PdAgCoIn (P3m1)
functional: GGA-PBE
remark: doubtful
DOS within ~0.2 eV of EF: 0.964 states/eV per atom
spin polarisation near the Fermi level: -61.00 %

Ir₂PtNiSi₄ (Pm), using the Co₂PtNiSi₄ cell parameters
functional: GGA-PBE
average nearest-neighbor distance: 2.323 Å
mean first-shell distance ⟨R⟩ for the Ir site: 2.483 Å

TiZr₄N₅ (Immm)
functional: SevenNet-0 (machine-learned potential)
bulk elastic modulus: 266 GPa

VFeB (Pmma)
functional: GGA-PBE
lattice parameter along the a axis: 9.930 Å
b-axis length: 2.978 Å
c-axis lattice parameter: 5.794 Å

aluminum telluride (Cc)
functional: GGA-PBEsol
remark: doubtful
me*: 0.40 m₀

WS2 (P63/mmc), +1.5% biaxial strain in the (0001) plane
functional: GW (G₀W₀@PBE)
theoretical VBM–CBM gap: 1.34 eV
experimental value: unstrained WS2 (layer-type, P63/mmc): band gap = 1.35 eV

Mo₄SeTe₇ (P3m1), uniaxial strain ∥ [11̄00]: +0.5%
functional: GGA-PBEsol
directionally averaged hole effective mass (harmonic mean): 1.504 m₀

Lu4CoSn8 (Pmm2), +1% biaxial strain in the (001) plane
functional: r2SCAN meta-GGA
distance from Sn to its farthest first-shell neighbor: 3.705 Å
ε⊥ (normal to the (001) plane): -0.977 %

CsTlHfF₆ (P3m1)
functional: GGA-PBEsol
directionally averaged hole effective mass (harmonic mean): 2.648 m₀

Fe2Co3Pt3 (Pmmm)
functional: GGA-PBEsol
DOS within ~0.2 eV of EF: 0.901 states/eV per atom
spin polarisation near the Fermi level: -55.30 %
largest atomic spin magnetic moment: 2.971 μB

Ga4SeS3 (P3m1)
functional: PET-OMAD-S+D3(BJ) (machine-learned potential)
formation energy from the elements: -0.67 eV atom⁻¹

ZrHf₂TiSe₈ (C222)
functional: GGA-PBE
ρ: 5.982 g/cm3
average nearest-neighbor distance: 2.604 Å
lattice parameter along the a axis: 7.455 Å
b-axis length: 11.26 Å
c-axis lattice parameter: 7.458 Å
mean Se-site bond distance (CN = 3): 2.639 Å

Al₄GaN₅ (R3m)
functional: DFT-LDA
directionally averaged hole effective mass (harmonic mean): 0.699 m₀

Mg3Al4 (C2/m)
functional: EAM (force field)
remark: doubtful: it relaxed to a cell whose proportions differ from the given one's by over 8%
bulk elastic modulus: 52 GPa

InGa₂AlO₆ (R3), biaxial ε∥ = +0.5%, (0001) plane
functional: GGA-PBE
me*: 0.23 m₀

Mg₂ZnO₃ (P3̄m1), uniaxial strain ∥ [0001]: +0.8%
functional: r2SCAN meta-GGA
lattice parameter along the a axis: 2.987 Å
c-axis lattice parameter: 7.364 Å
ρ: 4.728 g/cm3
average nearest-neighbor distance: 2.107 Å
shortest O–neighbor distance in the first coordination shell: 2.098 Å
distance from O to its farthest first-shell neighbor: 2.139 Å

Ge₅Si₃ (Cm), uniaxial strain ∥ [100]: +4.5%
functional: GGA-PBEsol
remark: doubtful
E_strain: 19.60 meV atom⁻¹

tetragonal perovskite PTO, biaxial ε∥ = +2%, (001) plane
functional: GGA-PBEsol
theoretical direct band gap: 1.815 eV

ZrTiSi₂ (Pmmn)
functional: GGA-PBE
DOS within ~0.2 eV of EF: 0.404 states/eV per atom

CaZn₂Pb₂ (P4/nmm)
functional: GGA-PBEsol
volume per atom: 24.8 Å³ per atom

Bi₂Ti₂V₂O₁₁ (P1)
functional: PBE+U
magnetic moment per atom: 0.12 Bohr magnetons per atom

MgBa₂TeO₆ (Fm3̄m)
functional: MACE-MPA-0 (machine-learned potential)
lowest zone-center optical phonon frequency (negative if imaginary): 114.2 cm-1

silver chloride (P6₃mc)
functional: GFN1-xTB (tight binding)
elastic stiffness coefficient c33: 55.42 GPa
elastic stiffness coefficient c44: 4.86 GPa

copper aluminum ditelluride (P3m1), biaxial ε∥ = -0.5%, (0001) plane
functional: DFT-LDA
lowest zone-center optical phonon frequency (negative if imaginary): 35.55 cm-1